First-principles data

AMSET without the carriers' screening of phonons (r²SCAN's bands fitted to HSE06's, with spin-orbit coupling) predicts that chalcopyrite copper gallium telluride in #122 (temperature: 600, bands: hse06, carriers: holes, doping: 19) has an AMSET-predicted Seebeck coefficient α at n_h = 10¹⁹ cm⁻³ and T = 600 K of 350 μV K⁻¹, a p-type PF_max (AMSET, 600 K) of 29.7 μW/(cm K²), a p-type PF_max (AMSET, best axis, 600 K) of 30.3 μW/(cm K²), a thermoelectric power factor (PF) anisotropy ratio, best/worst axis, with hole doping optimized for the best axis (AMSET, T = 600 K) of 1.1 and a figure of merit zT at 600 K and optimal hole doping, using an assumed value of κ_l of 0.97. AMSET without the carriers' screening of phonons (r²SCAN's bands fitted to HSE06's, without spin-orbit coupling) gives ordered Bi₂Te₁.₅S₁.₅ in #160 (temperature: 600, bands: hse06, carriers: holes, doping: 19) an AMSET-predicted Seebeck coefficient α at n_h = 10¹⁹ cm⁻³ and T = 600 K of 253 μV K⁻¹, a p-type PF_max (AMSET, 600 K) of 3.2 μW/(cm K²), a p-type PF_max (AMSET, best axis, 600 K) of 4.6 μW/(cm K²), a thermoelectric power factor (PF) anisotropy ratio, best/worst axis, with hole doping optimized for the best axis (AMSET, T = 600 K) of 10.4 and a figure of merit zT at 600 K and optimal hole doping, using an assumed value of κ_l of 0.17. AMSET without the carriers' screening of phonons (r²SCAN's bands fitted to HSE06's, with spin-orbit coupling) gives CuCdGaS3 in Cc (temperature: 600, bands: hse06, carriers: holes, doping: 19) an AMSET-predicted Seebeck coefficient α at n_h = 10¹⁹ cm⁻³ and T = 600 K of 470 μV K⁻¹, a p-type PF_max (AMSET, 600 K) of 11.4 μW/(cm K²), a p-type PF_max (AMSET, best axis, 600 K) of 21.5 μW/(cm K²), a thermoelectric power factor (PF) anisotropy ratio, best/worst axis, with hole doping optimized for the best axis (AMSET, T = 600 K) of 4.8 and a figure of merit zT at 600 K and optimal hole doping, using an assumed value of κ_l of 0.48. AMSET without the carriers' screening of phonons (r²SCAN's bands fitted to HSE06's, with spin-orbit coupling) gives silicon monoselenide (SiSe) in #62 an AMSET-predicted Seebeck coefficient α at n_h = 10¹⁹ cm⁻³ and T = 600 K of 319 μV K⁻¹, a polar optical phonon scattering rate of holes in the pure crystal at 600 K of 62.4 per ps, a fraction of hole scattering due to polar phonons in the pure crystal at 600 K of 61 % and a σ (p = 10¹⁹ cm⁻³, 600 K, AMSET) of 40 S/cm. AMSET without the carriers' screening of phonons (r²SCAN's bands fitted to HSE06's, with spin-orbit coupling) gives ordered Ga₀.₅Al₀.₅N in #33 (temperature: 600, bands: hse06, carriers: holes, doping: 19) an AMSET-predicted Seebeck coefficient α at n_h = 10¹⁹ cm⁻³ and T = 600 K of 482 μV K⁻¹, a p-type PF_max (AMSET, 600 K) of 10.4 μW/(cm K²), a p-type PF_max (AMSET, best axis, 600 K) of 11.0 μW/(cm K²), a thermoelectric power factor (PF) anisotropy ratio, best/worst axis, with hole doping optimized for the best axis (AMSET, T = 600 K) of 1.1 and a figure of merit zT at 600 K and optimal hole doping, using an assumed value of κ_l of 0.45. AMSET without the carriers' screening of phonons (r²SCAN's bands fitted to HSE06's, with spin-orbit coupling) gives Cd₃Te₂Se in #44 (temperature: 600, bands: hse06, carriers: holes, doping: 19) an AMSET-predicted Seebeck coefficient α at n_h = 10¹⁹ cm⁻³ and T = 600 K of 376 μV K⁻¹, a p-type PF_max (AMSET, 600 K) of 10.2 μW/(cm K²), a p-type PF_max (AMSET, best axis, 600 K) of 13.1 μW/(cm K²), a thermoelectric power factor (PF) anisotropy ratio, best/worst axis, with hole doping optimized for the best axis (AMSET, T = 600 K) of 1.7 and a figure of merit zT at 600 K and optimal hole doping, using an assumed value of κ_l of 0.42. AMSET without the carriers' screening of phonons (r²SCAN's bands fitted to HSE06's, with spin-orbit coupling) predicts that CdAlSbSe in #31 (temperature: 600, bands: hse06, carriers: holes, doping: 19) has an AMSET-predicted Seebeck coefficient α at n_h = 10¹⁹ cm⁻³ and T = 600 K of 333 μV K⁻¹, a p-type PF_max (AMSET, 600 K) of 10.5 μW/(cm K²), a p-type PF_max (AMSET, best axis, 600 K) of 24.8 μW/(cm K²), a thermoelectric power factor (PF) anisotropy ratio, best/worst axis, with hole doping optimized for the best axis (AMSET, T = 600 K) of 105.2 and a figure of merit zT at 600 K and optimal hole doping, using an assumed value of κ_l of 0.50. AMSET without the carriers' screening of phonons (r²SCAN's bands fitted to HSE06's, with spin-orbit coupling) gives ordered ZnSe₀.₇₅S₀.₂₅ in #215 (temperature: 600, bands: hse06, carriers: holes, doping: 19) an AMSET-predicted Seebeck coefficient α at n_h = 10¹⁹ cm⁻³ and T = 600 K of 412 μV K⁻¹, a p-type PF_max (AMSET, 600 K) of 11.7 μW/(cm K²), a p-type PF_max (AMSET, best axis, 600 K) of 11.7 μW/(cm K²), a thermoelectric power factor (PF) anisotropy ratio, best/worst axis, with hole doping optimized for the best axis (AMSET, T = 600 K) of 1.0 and a figure of merit zT at 600 K and optimal hole doping, using an assumed value of κ_l of 0.46.